First-principles data

crystal & symmetry & system & theory & result \\
\hline
ReMoB2 & Amm2 & - & GGA-PBEsol & bulk modulus 349 GPa \\
ordered MgSe0.5Te0.5 & I-42d & at 4.5 gigapascals & PET-MAD-S 1.6 (machine-learned potential) & cell volume per atom 27.2 Å3/atom \\
ordered Ba0.25Sr0.75Si2 & R32 & - & r²SCAN & heat of formation -0.42 eV/atom \\
PdTeSe & P3m1 & - & r²SCAN & 300 K lattice-scattering resistivity in the basal plane 24.88 μΩ·cm; phonon-limited resistivity along the c axis at 300 K 29.92 μΩ·cm; EPC constant λ 0.485; electronic mean free path at T = 300 K 6.428 nm \\